PbHgSn2Se4 (Pmmm)
functional: LDA
DOS within ~0.2 eV of E$_F$: 0.173 states/eV per atom

Nb-Ni-Cd compound NbNiCd (F-43m, no. 216)
functional: RPA@r2SCAN
formation energy: 0.27 eV per atom

InAl$_2$NAs$_2$ (P3m1, no. 156)
functional: vdW-DF3-opt2
G$_{VRH}$: 37.35 GPa
Young's modulus E in the Hill approximation: 96.69 GPa
elastic modulus C$_{11}$: 135.0 GPa
elastic modulus C$_{12}$: 52.45 GPa
elastic modulus C$_{13}$: 42.96 GPa
elastic modulus C$_{33}$: 159.0 GPa

Cs$_4$RbCuO$_2$Te (P4/mmm, no. 123)
functional: HISS
lowest q = 0 optical phonon frequency ν$_{opt}$ (minus sign if imaginary): 31.41 1/cm